Simulation summary

Calculations on delafossite CuInO2 (space group R-3m) (+3.6% shear strain between [11-20] and [1-100]) with HISS yield a calculated smallest direct gap of 3.669 eV, a strain-induced change in total energy of 3.427 meV/atom and a shear stress of 2.261 GPa. With PBEsol, we obtain for Cu2 Ni1 O4 Si1 (space group P2/m) (remark: doubtful) a hole effective mass m_h* harmonically averaged over directions of 1.764 m_0. Calculations on the Nb-V-Cr compound Nb3V2Cr (space group Cmmm) with HSE06 yield a mean atomic volume of 15 Å^3/atom. With r2SCAN, we obtain for Bi1 Ca2 Cd1 Sb1 (space group Cmc2_1) (remark: without LO-TO splitting) a highest phonon wavenumber at q = 0 (without LO–TO splitting) of 226 cm-1. With PBEsol, we obtain for W2ZnO4 (tungsten zinc oxide) (space group Fd-3m) (-1.5% biaxial strain in the (111) plane) a lowest ω_opt(Γ) (< 0 if imaginary) of -357.6 cm-1. With PBEsol, we obtain for TiPd3Zn2 (space group P4/mmm) a magnetic moment of 0.0 μB/atom. Calculations on Ge4 Mo1 Si4 Ti2 W1 (space group C222) with WC (remark: doubtful: it includes the strain energy of another functional's geometry) yield a heat of formation of -0.4 eV/atom. With LDA (VWN), we obtain for NiMoO3 (nickel molybdenum oxide) (space group R-3) a magnetic moment of 0.2 μB/atom.